Q: What does HSE06 give for a nearest-neighbor W_In–Ga_In pair in c-In₂O₃ (in its lowest form at each charge) (remark: not checked against measurements)?
A: The change in formation energy at a hydrostatic volume change of -1.5% (charge +3, Fermi level at the valence band top) is -114 meV, the change in formation energy at a hydrostatic volume change of +1.5% (charge +3, Fermi level at the valence band top) is 101 meV, the change in formation energy at -2% biaxial strain in the (001) plane in the most favourable orientation (charge +3, Fermi level at the valence band top) is -82 meV, the change in formation energy at +2% biaxial strain in the (001) plane in the most favourable orientation (charge +3, Fermi level at the valence band top) is 167 meV, the change in formation energy at -1% strain under uniaxial stress along [110] in the most favourable orientation (charge +3, Fermi level at the valence band top) is -19 meV and the change in formation energy at +1% strain under uniaxial stress along [110] in the most favourable orientation (charge +3, Fermi level at the valence band top) is 16 meV.

Q: What does rev-vdW-DF2 give for atomic Cl adsorbed on Si-terminated Mo3Si(110) precovered with 3.7 PF3 per nm² (1.35 nm² cell)?
A: The shortest bond from adsorbate Cl to surface Si is 2.24 Å and the shortest bond from adsorbate Cl to surface Mo is 2.63 Å.

Task: estimate the HSE06 result for N on O's site next to Y on Ge's site in α-quartz GeO2 (P3121) (in its lowest form at each charge) (remark: the pair may not be bound; the supercell may bias an open shell's anisotropy; not checked against measurements).
Answer: change in formation energy at a hydrostatic volume change of -1.5% (charge -1, Fermi level at the valence band top) 96 meV, change in formation energy at a hydrostatic volume change of +1.5% (charge -1, Fermi level at the valence band top) -102 meV, change in formation energy at +2% biaxial strain in the (001) plane (charge -1, Fermi level at the valence band top) -233 meV, change in formation energy at -1% strain under uniaxial stress along [100] in the most favourable orientation (charge -1, Fermi level at the valence band top) -13 meV and change in formation energy at +1% strain under uniaxial stress along [100] in the most favourable orientation (charge -1, Fermi level at the valence band top) -75 meV

Task: estimate the r²SCAN-D4/SMD//B3LYP-D4 result for the aqueous cleavage of the Si-O bond of Si(OH)3-OB(OH)2 (a cluster model of borosilicate glass) by HF with H3PO4 (3 further explicit waters, etchant at 1 mol/L, its parts already together, associative path) (remark: this method missed its lab check).
Answer: Gibbs energy of the product complex relative to the separated reactants (25 °C) -13.4 kJ/mol

Q: What does HSE06 give for C_Ga in GaAlSb₂ (gallium aluminum antimonide) (#115) (an ordered alloy, with the pure elements as reservoirs) (remark: not checked against measurements)?
A: The formation energy with Fermi level in mid gap is 4.73 eV, the most stable charge with Fermi level in mid gap is 1 e, the formation energy with Fermi level at valence band top (charge +1) is 4.19 eV, the formation energy with Fermi level at valence band top (charge 0) is 4.83 eV and the formation energy with Fermi level at valence band top (charge -1) is 5.76 eV.

Task: estimate the r²SCAN+rVV10//rev-vdW-DF2 result for Rh(100) with adsorbed C₂H₆ (remark: the same calculation in rev-vdW-DF2 missed its lab check).
Answer: adsorption energy (negative if bound) -0.42 eV and formation energy (against CH4(g) and H2(g)) 0.38 eV

Q: What does r²SCAN give for the Si-C pair (Si on Cu's site and interstitial C) in CuAl2 (I4/mcm) (θ phase structure, 96-site supercell, 3.83 Å apart, sharing 1 host neighbour, C beside 4 Al) (remark: not checked against measurements; the lone Si has another site of nearly the same energy; may not be converged with the k-mesh)?
A: The binding energy (positive if they attract) is -0.021 eV.

Q: What does HSE06 give for an N dangling bond plus added H (two Si back-bonds) near the Si₃N₄/Al₀.₂₅Ga₀.₇₅N polar-face interfaces (3.4 Å into the amorphous Si3N4 from interface 2, the N face, (000-1), of Al0.25Ga0.75N against Si3N4) (remark: one site in one model; a lower structure may be missing; a form with H as a separate proton is probably lower; not checked against measurements)?
A: The binding energy (positive if bound) relative to a free H atom (charge 0 before and after) is 4.41 eV.

Q: What does binary-encounter-Bethe (BEB) theory on Hartree-Fock orbitals with an ωB97M-V threshold give for gaseous V(NEtMe)3 (name: tris(ethylmethylamido)vanadium) (remark: not checked against measurements; its ionization threshold is unsure)?
A: The total electron-impact ionization cross section at 8 eV is 0.155 Å².

Q: What does harmonic transition-state theory on RPBE//rev-vdW-DF2 give for SiCl₃I* → SiCl₃* + I* on Co/Si-terminated CoSi₂(110) (remark: the reactant is unbound in this method, so this means little)?
A: The log10 of the forward rate constant in s⁻¹ (200 °C) is 6.1, the log10 of the forward rate constant in s⁻¹ (300 °C) is 7.2 and the log10 of the forward rate constant in s⁻¹ (400 °C) is 8.0.

Q: What does transition-state theory on rev-vdW-DF2//r²SCAN+rVV10 give for the reaction NH3(g) → NH2* + H* (dissociative adsorption; NH2 goes to the In atom and H to the As atom) at two bonded surface atoms (bare In and bare As) on InAs(110) clean surface (1.57 nm² cell) (remark: r2SCAN+rVV10 missed its lab check on barriers)?
A: The log10 of the rate of crossing the barrier in s⁻¹ (from the gas at 1 Torr, per free site, 400 °C) is -4.0, the log10 of the rate of crossing the barrier in s⁻¹ (from the gas at 1 Torr, per free site, 550 °C) is -2.7, the log10 of the rate of crossing the barrier in s⁻¹ (from the gas at 1 Torr, per free site, 700 °C) is -1.7, the log10 of the rate constant of crossing the barrier in s⁻¹ (from the adsorbed state, 400 °C) is -0.6, the log10 of the rate constant of crossing the barrier in s⁻¹ (from the adsorbed state, 550 °C) is 1.9 and the log10 of the rate constant of crossing the barrier in s⁻¹ (from the adsorbed state, 700 °C) is 3.7.

Q: What does r²SCAN on HSE06 geometries give for a nearest-neighbor V_La–Si_La pair in hexagonal La₂O₃ (charge -1, spin 1/2, about C1 symmetry, nucleus: La with 7 O at 2.36 to 2.88 Å, 4.56 Å from the atom with the most spin) (remark: this charge is never the stable one)?
A: The net spin on the atom (in its Voronoi cell) is 0.005 electrons.

Task: estimate the r²SCAN ΔSCF on r²SCAN+rVV10 geometries result for an O atom (bonded to O, and to In of the surface) of intact adsorbed O2 on pristine InP(110) (coverage 0.68 per nm²) (remark: its lab check passed, but had no case like this; a bond of the surface opens; less sure, as electrons probably drifted into a level that the hole pulls down).
Answer: core-level O 1s binding energy (from the vacuum level of the adsorbate-free surface, calibrated to one measured line) 535.78 eV

Task: estimate the r²SCAN+rVV10 result for the band of the Si-Cl stretch of Cl bonded to Si (mixed with the symmetric Mo-Si stretch of Si bonded to Cl and three Mo; one mode per cell) at the reacting site before the step SiH2Cl* → SiH2* + Cl* (earlier: SiH2Cl2 dissociates at its bond to Cl) on uncovered (110) face of molybdenum (1.1 nm² cell) (remark: not checked against measurements).
Answer: infrared intensity (per cell, field normal to the surface) 70 km/mol

Task: estimate the HSE06 + transition-state theory with a kT/h prefactor result for the •Ga≡As3 defect near the HfO₂/GaAs(110) interface (1.0 Å into the GaAs from interface 1, the upper (110) face of GaAs against HfO2, total charge +1, reaction: Ga-H + H in a bond of the channel → bare Ga + H2) (remark: one path at one site in one model; the bonds that change differ from those named; not checked against measurements).
Answer: log10 of the zero-point-corrected forward rate per second (at 125 °C) 7.1, log10 of the zero-point-corrected forward rate per second (at 400 °C) 9.7, log10 of the zero-point-corrected reverse rate per second (at 125 °C) 4.1 and log10 of the zero-point-corrected reverse rate per second (at 400 °C) 8.0

Task: estimate the HSE06 on r²SCAN geometries result for Pd substituting for Si at the 90° Shockley partial in Si (#227) (Burgers vector 1/6⟨112⟩, line along ⟨110⟩, glide plane (111), core structure: glide set, with the single-period reconstruction, one defect per 15.4 Å of line) (remark: the same calculation in r2SCAN missed its lab check).
Answer: binding energy to the dislocation (positive if they attract, charge 0) 1.88 eV and binding energy to the dislocation (positive if they attract, charge -1) 1.87 eV

Q: What does harmonic transition-state theory on RPBE//rev-vdW-DF2 give for scission of surface-bound AlH(CH₃)₂Cl into surface-bound AlH(CH₃)Cl and CH₃ on the Al/Ru termination of RuAl(110) (remark: only an estimate, as no saddle converged; further bonds break past the saddle)?
A: The log10 of the forward rate constant in s⁻¹ (200 °C) is 11.9, the log10 of the forward rate constant in s⁻¹ (300 °C) is 12.0, the log10 of the forward rate constant in s⁻¹ (400 °C) is 12.1 and the log10 of the backward rate constant in s⁻¹ (300 °C, per site at unit coverages) is 4.6.

Task: estimate the HSE06 on r²SCAN geometries result for an O atom (bonded to 2 Ga and 1 Zn at 1.85 to 1.91 Å) in amorphous Ga-Zn-O with Ga:Zn = 1:1 (defect-free, quenched sample 4) (remark: such values missed their lab check; a learned potential made the glass).
Answer: quadrupole coupling C_Q of ¹⁷O 5.65 MHz

Task: estimate the PBEsol on HSE06 geometries result for vanadium (V, which isn't a vacancy) on Zr's site in monoclinic ZrO2 (P21/c) (charge +2, spin 1/2, about C1 symmetry, nucleus: O with 4 Zr at 2.15 to 2.30 Å, 2.54 Å from the atom with the most spin) (remark: a lower, rearranged state exists).
Answer: isotropic ¹⁷O hyperfine coupling a -3.91 MHz, axial ¹⁷O hyperfine coupling b (A∥ = a + 2b) -4.65 MHz, quadrupole coupling eQVzz/h of ¹⁷O -0.74 MHz and net spin on the atom (in its Voronoi cell) 0.027 electrons

Q: What does r²SCAN-D4/SMD//B3LYP-D4 give for HF-induced Ge-Ge bond breaking in GeH₂(GeH₃)-GeH₃ (a germanium cluster model) in water (no further explicit waters, etchant at 1 mol/L, direct path with no adduct) (remark: this method missed its lab check; the change with temperature is unreliable; ωB97M-V's barriers for Ge and SiGe are far above those from measured etch rates)?
A: The log10 of the Eyring rate per bond in s⁻¹ (80 °C, 1 mol/L of etchant) is -15.0.

Q: What does r²SCAN+rVV10 give for HfO₂ (Pbcn, SG 60) with cerium at 6.25% of cation sites (clamped to the polar phase's (001) plane at +1% biaxial strain, in its own lowest orientation, one quasi-random Hf30Ce2O64 cell)?
A: The volume per cation site is 37.62 Å³ and the mean in-plane stress (positive if tensile) is 8.1 GPa.

Task: estimate the r²SCAN with a full core hole result for an O atom (of a hydroxyl; neighbours Ga at 2.04 Å (which has 5 O), Zn at 2.08 Å (4 O); H at 0.979 Å; 0.98 Å from the defect) at interstitial H (charge +1; as a hydroxyl; nearest metals Ga at 2.4 Å, Zn at 2.5 Å, Zn at 2.6 Å, Zn at 2.8 Å and Ga at 2.9 Å) in amorphous Ga-Zn-O with Ga:Zn = 1:2 (1 eV broadening, energy scale calibrated to ZnO's measured peak) (remark: not checked against measurements; a learned potential made the glass; includes a lasting rearrangement of the glass).
Answer: peak cross-section of the O K-edge absorption (1st of 2 peaks) 1.03 Mb and peak cross-section of the O K-edge absorption (2nd of 2 peaks) 1.12 Mb

Task: estimate the r²SCAN+rVV10//rev-vdW-DF2 result for the reaction Al(acac)* → Al* + acac* on Al-terminated NiAl(100) (acac: acetylacetonate) (remark: this method puts whole depositions too far uphill).
Answer: reaction energy (each species adsorbed separately) -0.66 eV

Q: What does r²SCAN+rVV10 give for the band of the bend of OH bonded to two Hf (the highest in wavenumber of 6 such; one mode per cell) at the reacting site before the step O-H* + O-HfCl3* → (O)2HfCl2* + HCl (earlier: HfCl4 binds at O-H and loses Cl as HCl) on amorphous HfO₂ surface with 6.7 OH groups per nm² (1.2 nm² cell) (remark: not checked against measurements; one small patch, and a learned potential made the glass)?
A: The infrared intensity (per cell, field normal to the surface) is 5.1 km/mol.